When Ta4CoP [P4/mcc] is calculated with HSEsol, the density of states N(E) averaged over approximately EF ± 0.4 eV is 0.436 states/eV per atom.
We ran DFT (PBEsol) on tetragonal LaY3Sc4Pt8 [I4/mmm] and found that its density of states N(E) averaged over approximately EF ± 0.4 eV is 0.629 states/eV per atom.
We ran DFT (r2SCAN) on the Ca_In defect (site 2 of 2) in super-Cmcm indium antimonide (8.33% Ca) (remark: doubtful: it relaxed to a cell whose proportions differ from the given one's by over 8%) and found that its density of states N(E) averaged over approximately EF ± 0.4 eV is 0.371 states/eV per atom.
We ran DFT (PBEsol) on the Se_Te defect in orthorhombic Sc7Te [Cmcm] (1 in 4) (remark: doubtful: it relaxed to a cell whose proportions differ from the given one's by over 8%) and found that its density of states N(E) averaged over approximately EF ± 0.4 eV is 1.317 states/eV per atom.
We ran DFT (PBEsol) on hexagonal ZrTiCSe [P-6m2] and found that its density of states N(E) averaged over approximately EF ± 0.4 eV is 0.274 states/eV per atom.
When the neutral V_P defect (site 2 of 4) in trigonal HfZr3P4 [P3m1] (32-atom cell) is calculated with r2SCAN+D3(BJ), the density of states N(E) averaged over approximately EF ± 0.4 eV is 0.346 states/eV per atom.
When a neutral W-on-Cu antisite (14-fold site) in WRuCu2Al6 [Amm2] (30-atom cell) is calculated with v2-sregTM, the density of states N(E) averaged over approximately EF ± 0.4 eV is 0.406 states/eV per atom.
When the neutral V_Mg defect (next to 1 Ir, 3 Mg and 3 Pd) in trigonal Mg6IrPd2 [P-3m1] (36-atom cell) is calculated with DFT (PBEsol), the density of states N(E) averaged over approximately EF ± 0.4 eV is 0.397 states/eV per atom.
When monoclinic Nb2TaMo3W3 [Cm] is calculated with hybrid DFT (HSE06), the density of states N(E) averaged over approximately EF ± 0.4 eV is 0.394 states/eV per atom.
We ran DFT (r2SCAN) on the Mg_Zn defect (site 3 of 3) in orthorhombic Sr2Pd4Zn5 [Fmmm] (1 in 15) and found that its density of states N(E) averaged over approximately EF ± 0.4 eV is 0.341 states/eV per atom.
We ran HSEsol on the Cd_Mg defect in cubic MgLaCuGa [F-43m] (1 in 8) and found that its density of states N(E) averaged over approximately EF ± 0.4 eV is 0.353 states/eV per atom.
When Nb3Mo3PbSi [R3] is calculated with hybrid DFT (HSE06), the density of states N(E) averaged over approximately EF ± 0.4 eV is 0.341 states/eV per atom.